Simulation summary

monoclinic ordered Ta0.5Nb0.5SbO5 (Pm, monoclinic) by PBEsol+U -> m_h* (harmonic average over directions) 1.859 m₀
rhombohedral PbHgSeTe (R3m, rhombohedral) by mBJ -> m_h* (harmonic average over directions) 0.929 m₀
hexagonal ordered InSe0.5S0.5 (P6_3mc, hexagonal) by LDA -> m_h* (harmonic average over directions) 0.138 m₀
rhombohedral MgGeHf2O6 (R3, rhombohedral) by LDA+U -> m_h* (harmonic average over directions) 5.601 m₀
GaAlSb2 (P3m1) by GLLB-SC -> m_h* (harmonic average over directions) 0.131 m₀
orthorhombic Pb2TiSnO6 (Pmm2, orthorhombic) by PBE -> m_h* (harmonic average over directions) 0.554 m₀
monoclinic ordered In0.75Al0.25N (Pc, monoclinic) by LDA -> m_h* (harmonic average over directions) 0.292 m₀
rhombohedral AgLaO2 (R-3m, rhombohedral) by PBE+D3 -> m_h* (harmonic average over directions) 1.058 m₀
cubic ordered Mg0.5Zn0.5Al2O4 (F-43m, cubic), +2.25% (001) biaxial strain by PBE -> m_h* (harmonic average over directions) 1.196 m₀, elastic strain energy 7.218 meV per atom, mean in-plane normal stress in the tension-positive convention 5.316 GPa
monoclinic ordered Hf0.5Ti0.5O2 (C2/m, monoclinic), uniaxial ε_[010] = +3%, ε_⊥ = 0 by PBEsol (remark: doubtful) -> m_h* (harmonic average over directions) 1.862 m₀
trigonal GeBi3SbS7 (P3m1, trigonal) by rev-vdW-DF2 -> m_h* (harmonic average over directions) 0.410 m₀
tetragonal CsInS2 (I-42d, tetragonal) by PBEsol -> m_h* (harmonic average over directions) 0.975 m₀